First-principles data

PBEsol run on trigonal WHfSi in P3m1 finished: formation energy = 0.02 eV atom⁻¹
vdW-DF-cx run on cubic AlLiGe in F-43m finished: formation energy = -0.31 eV atom⁻¹